{"compound": "non-crystalline InGaZnO4 formed by cooling at 270 kelvin per picosecond", "system": "O atom (bonded to 1 In, 1 Ga and 1 Zn; 3.06 Å from the defect) at an O vacancy (charge +2; the missing O was bonded to 1 In and 2 Zn; nearest metals Zn at 2.6 Å, Zn at 2.7 Å, In at 3.1 Å, Zn at 3.5 Å and Ga at 3.6 Å)", "method": "LAK on r2SCAN geometries", "remark": "such values missed their lab check; a learned potential made the glass; includes a lasting rearrangement of the glass", "¹⁷O quadrupolar coupling constant C_Q [MHz]": 5.65}